DFT results

Formula; Space group; System; Functional; Total magnetic moment per atom [Bohr magnetons per atom]
LaSbFe2O6; R32; -; DFT-PBE; 0.64
bismuth manganese iron oxide (Bi2MnFeO6); P21/c, No. 14; -; DFT (r2SCAN); 0.10
TaCo; Pm-3m; -; LDA (VWN); 0.00
VSeTe; -; two-dimensional crystal; MS2; 0.33